Calculations on an Au dopant on a Zn site in wurtzite zinc oxide (charge state -1, Au relaxed off-center) with PBEsol yield an interatomic distance between Au and the 3rd through 4th nearest of the oxygen atoms neighboring it or its unrelaxed position of 2.57 angstrom and an Au–O stretching force constant for the 3rd to 4th nearest O among the neighbors of Au and of its initial site of 1.0 eV/Å². Calculations on an Au dopant on a Mg site in periclase (magnesium oxide) (net charge -1 e) with HSE06 yield a gold–oxygen distance for the 6 closest oxygen neighbors of 2.31 angstrom and an Au–O stretching force constant for the 6 nearest O neighbors of 5.0 eV/Å².